Simulation summary

crystal	symmetry	case	functional	remark	IP [eV]	observed
P4Sr3	Fdd2	(010) surface, slab thickness = 12.9 Å	PBE+D3(BJ)	-	3.25	-
BiSSbTe2	R3m	two-dimensional crystal, 1-layer	revPBE+D3	doubtful	6.21	-
copper(I) chloride	-	thin film exposing the (110) face, roughly 9 Å in thickness, outermost Cl sites occupied by I	MS2	-	4.67	-
Cd2SeTe	P3m1	(11-20) surface, slab thickness = 4.4 Å	PBE	-	5.49	-
hieratite (potassium hexafluorosilicate)	-	(110) surface, slab thickness = 11.5 Å	PBE+D3(BJ)	-	8.30	-
ZrO2	Pca21	(100) surface, 10.5 Å film	optB88-vdW	-	7.31	-
Sn3SiS8	-	sheet	PBEsol	-	6.57	-
rock-salt aluminum nitride	-	(110) surface, slab thickness = 15.7 Å	LAK	-	4.72	AlN (P63mc): ionisation energy = 9.5 eV (air-exposed epitaxial film, unchanged after sputter and anneal, synchrotron ARUPS)
PtSSe	P-3m1	two-dimensional crystal, 2-layer	PBE+D3(BJ)	-	4.68	-
Ga3Al2As5	Imm2	(100) surface, 4.1 Å film	LDA	-	5.50	-
reidite (ZrSiO4)	I41/a	(001) surface, 10.5 Å film	PBEsol	-	7.45	-
HfSnS4	-	sheet	LAK	-	7.12	-